- KCo₂As₂ (I4/mmm, no. 139): DFT-r2SCAN electronic DOS at the Fermi energy 0.36 per eV per atom
- NiPtGeO₆ (P-31c, no. 163): r2SCAN+U mean Bader basin volume V_Bader of Ni 8.8 Å³, mean Bader basin volume V_Bader of Pt 11.7 Å³, mean Bader basin volume V_Bader of Ge 6.0 Å³, mean Bader basin volume V_Bader of O 11.0 Å³
- Pd₈Si₂Bi (C2/m, no. 12): DFT-r2SCAN Bi 6p PDOS per atom integrated over occupied states 3.1, centroid of the occupied Bi 6p PDOS (E_F = 0) -3.84 eV
- Ba₂FeOsO₆ (R-3m, no. 166): DFT-HSE06 largest absolute integrated magnetization in any Fe atomic sphere 3.92 μB, largest absolute integrated magnetization in any Os atomic sphere 1.36 μB